DFT results

[rev-vdW-DF2] Al(CH₃)₃ adsorbed on the Al-terminated Al₃Ta(110) surface pre-covered by 5.7 I nm⁻², periodic surface cell of 1.4 square nanometres (remark: a rough estimate, and no saddle): energy to press the molecule through the layer, relative to the gas = 0.20 eV
[r2SCAN+rVV10//rev-vdW-DF2] adsorbed MoO₂Br₂ on tetragonal MoSi₂(112) (Si termination, 6.5 Br/nm² preadsorbed), periodic surface cell of 1.24 square nanometres (remark: the layer has a lower arrangement that the search missed; a rough estimate, and no saddle): energy to press the molecule through the layer, relative to the gas = 0.23 eV